## double perovskite La2NiTiO6, (010) face, 8.3 Å thick
HSE06 hybrid DFT results
maximum local spin moment: 1.737 Bohr magnetons

## LaSnSbO6 [P312]
DFT (PBEsol) results
remark: doubtful
hole effective mass (harmonic mean over directions): 2.570 m_0

## CoAlGe [P4/nmm, no. 129]
HSE06 hybrid DFT results
DOS within ~0.4 eV of E_F: 0.257 states/eV per atom
spin polarization near E_F: 5.35 %
maximum local spin moment: 0.876 Bohr magnetons

## ScPdP [Pnma, no. 62], (001) face, 3.7 Å thick
DFT (PBEsol) results
valence band maximum below the vacuum level: 3.90 eV

## NbAlC [P4/nmm, no. 129], neutral Vac_Al, cell size N_atoms = 48
r2SCAN meta-GGA results
average outward relaxation of the first-neighbor shell around the defect: -0.015 Å
largest displacement of a host atom: 0.164 Å

## Y2Sc4P2As3Sb [Cm, no. 8]
PET-OMat-S (machine-learned potential) results
formation enthalpy: -1.35 eV atom⁻¹

## PdFeCl4 [I-4, no. 82], Al_Fe, 1 out of 4
TM results
substitution energy E_sub: -2.32 eV

## BaWO4 [P21/m, no. 11], S_O (site 2 of 3), 1 out of 16
HSE06 hybrid DFT results
remark: doubtful: it includes the strain energy of another functional's geometry
substitution energy E_sub: 2.59 eV

## ordered Zr0.75Ti0.25Te2 [C2/m, no. 12], neutral Vac_Te (site 1 of 4), 24-site supercell, all Δμ = 0 relative to the elemental phases
PET-MAD-S 1.6 (machine-learned potential) results
remark: doubtful: it includes the strain energy of another functional's geometry
formation enthalpy: 2.33 eV

## CoPdCuSn [P3m1, no. 156], (11-20) face, 7.8 Å thick
HSE06 hybrid DFT results
E_vac − E_F: 4.49 eV

## CaZn2Al2, (100) film, about 8 Å thick, with Ga for the outermost Al
r2SCAN meta-GGA results
remark: doubtful
DOS within ~0.2 eV of E_F: 0.406 states/eV per atom

## ZrSnS3Se [P3m1, no. 156], Al_Sn (site 1 of 2), 1 out of 6
r2SCAN+D3(BJ) results
a-axis lattice constant: 3.681 Å
lattice parameter c: 23.49 Å
mean dopant–neighbour distance over the 6 closest atoms: 2.455 Å
volume change per atom: -2.943 %

## Hf2ZrSe4Te2 [Cm, no. 8], sheet, 1L
rev-vdW-DF2 results
DOS within ~0.2 eV of E_F: 0.208 states/eV per atom

## SrAu2ZnSn [I-4m2], neutral Sn-on-Au antisite, 25-atom cell, from the pure elements
r2SCAN meta-GGA results
formation enthalpy: 0.43 eV

## CaCu2SiSe3Te [Cm, no. 8]
DFT-LDA results
CBM effective mass: 0.14 m_0

## IrPd2Sn4 [R-3m]
PET-OMat-S (machine-learned potential) results
B_0: 93 GPa

## K2Na2SeTe [P4mm, no. 99], As_Te, 1 out of 8
r2SCAN meta-GGA results
total magnetic moment per cell: 1 Bohr magnetons

## Cs2Ga2AsPO [Cm, no. 8]
SevenNet-l3i5 (machine-learned potential) results
B_0: 19 GPa

## Hf2TaAu [P4/mmm], (110) surface, 9.5 Å film
DFT (PBEsol) results
E_vac − E_F: 4.25 eV

## Fe6NiPtN2 [Fm-3m, no. 225]
PET-OMat-S (machine-learned potential) results
volume: 11.2 Å³ per atom

## 1T-ZrTe2 [P-3m1], Sr substituting for Zr, 1 in 9
TM results
remark: doubtful
DOS within ~0.4 eV of E_F: 0.307 states/eV per atom

## RhPdZnAl [P4mm, no. 99], (110) face, 10.7 Å thick
HSE12s results
remark: doubtful: it includes the strain energy of another functional's geometry
surface energy σ: 1.64 J/m2

## HfNb11 [Cmmm, no. 65], (010) face, 20.9 Å thick
HSE06 hybrid DFT results
DOS within ~0.2 eV of E_F: 1.099 states/eV per atom

## Ba2IrO4 [I4/mmm, no. 139], Cs_Ba, 10% Cs doping
HSE06 hybrid DFT results
DOS within ~0.4 eV of E_F: 0.349 states/eV per atom